compound & space group & theory & result \\
\hline
K1 Na1 O2 Zn1 & C2/c & DFT-r2SCAN & elastic tensor component C44 6.1 GPa; elastic tensor component C55 34.7 GPa; elastic tensor component C66 26.6 GPa; elastic tensor component C15 3.2 GPa; elastic tensor component C25 -5.1 GPa; elastic tensor component C35 -12.0 GPa \\
Ca1 In4 Mn1 O8 & R3m & r²SCAN+U & bulk modulus B 142 GPa \\